Calculations on the reaction O-H* + MoOCl4 → O-MoOCl3* + HCl at a full inhibitor layer of ethanol (bound by EtOH + OH* → C2H5O* + H2O; 3.4 per nm²), less one molecule per cell, on amorphous SiO2 surface bearing 4.1 OH groups per nm² (slab cell with a surface area of 1.45 nm²) with r2SCAN+rVV10 (remark: an unconfirmed saddle; one patch of a glass that a learned potential made; the slab has a lower form) yield a Bader charge of the reacting Mo atom at the transition state of 2.52 e and a Bader charge of the reacting Cl atom at the transition state of -0.64 e.

With r2SCAN+rVV10, we obtain for the reaction Mo(CO)6 → Mo(CO)5* + CO* at a full inhibitor layer of N,N-dimethylaniline (bound by PhNMe2 → C8H10N* + ½ H2; 2.0 per nm²) on bare W(110) (1.48 nm² cell) a Bader charge of the reacting Mo atom at the transition state of 1.45 e and a Bader charge of the reacting C atom at the transition state of 0.74 e.

Calculations on the reaction [C5H13O2Si]* + Hf(NMe2)4 → NMe2* + [C5H13O2Si]Hf(NMe2)3* (Hf(NMe2)4 = tetrakis(dimethylamido)hafnium) at a full inhibitor layer of trimethoxy(propyl)silane (bound by Si(nPr)(OMe)3 → SiC5H13O2* + CH2O* + ½ H2; 2.0 per nm²) on bare Mo(110) (1.54 nm² cell) with r2SCAN+rVV10 (remark: an unconfirmed saddle) yield a Bader charge of the reacting Mo atom at the transition state of 0.26 e, a Bader charge of the reacting O atom at the transition state of -1.24 e, a Bader charge of the reacting Hf atom at the transition state of 2.48 e and a Bader charge of the reacting N atom at the transition state of -1.17 e.